Computed values

When a neutral In vacancy defect in a sheet of InSSbSe2 (35 atoms per supercell, pure elements as reference) is calculated with r2SCAN meta-GGA (remark: doubtful: the cells may differ in a second way, such as a distortion that only some of them made, so their differences needn't come from the stated change), the formation enthalpy is 3.69 eV. We ran HSE06 hybrid DFT on the (0 1 0) face of orthorhombic Cu5Pd6V (Cmmm, #65) (film thickness 17.5 Å) and found that its calculated Eg is 0.00 eV.